Calculated properties

InGa2Al3P6 (space group #115) / PET-OMAD-S (machine-learned potential) / formation energy per atom: -0.4 eV per atom